{"formula": "ZrGeO4", "sg": "I41/amd", "xc": "HSE06", "calculated energy band gap [eV]": 6.31}
{"formula": "ordered Zn0.5Cd0.5P2", "sg": "Pc", "case": "shear strain of +4.5% between the [010] and [001] directions", "xc": "MS1", "E(ε) − E(0) [meV atom⁻¹]": 5.811, "tangential stress [GPa]": 1.830}
{"formula": "Au2AgY", "sg": "I4/mmm", "xc": "rev-vdW-DF2", "D(E) averaged from about 0.2 eV below to about 0.2 eV above E_F [states/eV per atom]": 0.492, "average electron speed at the Fermi level [10⁵ m/s]": 7.340}
{"formula": "MoN", "sg": "P63/mmc", "case": "+2.4% biaxial strain in the (11-20) plane, other dimensions held", "xc": "SevenNet-0 (machine-learned potential)", "lowest q = 0 optical phonon frequency ν_opt (minus sign if imaginary) [1/cm]": 70.59}
{"formula": "HgCd2MgSe4", "sg": "I-42m", "case": "-1.2% (001) biaxial strain", "xc": "DD-r2SCANH", "calculated energy band gap [eV]": 1.91}
{"formula": "GaAl2Ag3Sc3Li3", "sg": "Imm2", "case": "-0.5% (001) biaxial strain", "xc": "r²SCAN", "remark": "without LO-TO splitting", "ω_max(Γ) [1/cm]": 400}
{"formula": "PdRh3Ca2", "sg": "R-3m", "xc": "HSE06", "calculated energy band gap [eV]": 0.00}
{"formula": "Zn3CdSe3Te", "sg": "P3m1", "xc": "r²SCAN", "remark": "without LO-TO splitting", "ω_max(Γ) [1/cm]": 228}
{"formula": "La2Y2PSbBi2", "sg": "P2/m", "case": "-1.2% (100) biaxial strain", "xc": "HSE06", "calculated energy band gap [eV]": 0.00}
{"formula": "ordered Hg0.75Cd0.25S", "sg": "P-43m", "case": "in the unit cell of Hg3ZnS4", "xc": "HISS", "calculated E_g (direct) [eV]": 1.319}
{"formula": "GaHgBr4", "sg": "P-1", "xc": "HSE06+D3(BJ)", "cell volume per atom [Å^3/atom]": 30.4}
{"formula": "ZrPtNi4", "sg": "F-43m", "case": "at 7.5 GPa", "xc": "r²SCAN", "unit-cell edge length a [angstrom]": 6.654, "mass density [g/cm³]": 11.75, "mean NN distance [angstrom]": 2.477, "minimum first-shell distance around Pt [angstrom]": 2.757, "largest Pt–ligand distance in the first coordination shell [angstrom]": 2.881, "volume change [%]": -3.106}